Simulation summary

Compound; Symmetry; Functional; Remark; Bulk over shear modulus; Longitudinal sound speed [km/s]; Transverse sound speed [km/s]; Mean sound speed [km/s]; Debye temperature [K]; Minimum lattice thermal conductivity [W/(m K)]
SrCuAs; P6_3/mmc; r²SCAN; -; 1.38; 4.74; 2.88; 3.18; 337; 0.74
La2YAg6; P6/mmm; r²SCAN; metallic, and in good metals electrons carry most of the heat; 3.60; 3.28; 1.48; 1.67; 173; 0.42
MgPd2Si2; Fmmm; r²SCAN; metallic, and in good metals electrons carry most of the heat; 5.67; 5.07; 1.92; 2.17; 255; 0.77
Sr2Se3; C2/c; r²SCAN+rVV10; -; 2.02; 3.80; 2.07; 2.31; 226; 0.48